Computed values

At the BEEF-vdW level, monoclinic YAg₅Ba₂Se₅S (Cm, #8) shows an electron effective mass m* of 0.24 m_e.

At the DFT-LDA level, monoclinic Ga₂InTeSSe (Cm, #8) shows an electron effective mass m* of 0.22 m_e.

According to DFT (r2SCAN), monoclinic InAgSe₂O₈ (C2/m, #12) has an electron effective mass m* of 0.41 m_e.

According to HLE17, triclinic BaB₂SiTe₆ (P1, #1) (remark: doubtful) has an electron effective mass m* of 1.12 m_e.